Computed values

## AlMe3 adsorbed on bare CoSi2(111), ending in a Si-Co-Si trilayer, coverage 0.91 per nm², reacted: split into AlCH3 (on Co and Si) and 2 × CH3 (on Si), 2 Al-C bonds opened
vdW-DF2 results
remark: not checked against measurements; counts from the monomer, though the vapour can be largely dimers; other products may be lower
reactive chemisorption energy, gas-phase reference (negative = exothermic): -1.75 eV

## gaseous NbBr2⁻, quintet, anion of: niobium dibromide
B2GP-PLYP-D3(BJ)//ωB97X-D3(BJ) results
remark: the singlet is spin-contaminated, so the true gap may differ much; a ground state's spin is unsure
Eel(S = 0) − Eel(S = 2): 0.42 eV

## third intermediate in the aqueous cleavage of the Si-N bond of Si(NH2)2F-NHSiH3 (a cluster model of silicon nitride) by HF2⁻, 2 further explicit waters, etchant at 1 mol/L, associative path; at this point: adduct
ωB97M-V/SMD//B3LYP-D4 results
Si-N Wiberg bond order (bond to the leaving group): 0.59
central Si atomic charge (IAO): 1.85 e
intrinsic atomic orbital (IAO) charge of the departing nitrogen: -1.17 e

## B-Nb2O5 in C2/c, Ge on Nb's site
HSE results
remark: a charge may not be stable; the host's gap is unsure; not checked against measurements
(+/0) thermodynamic transition level above the valence band edge: 0.99 eV
(+/0) thermodynamic transition level below the conduction band edge: 3.18 eV
(0/−) thermodynamic transition level above the valence band edge: 1.16 eV
(0/−) thermodynamic transition level below the conduction band edge: 3.01 eV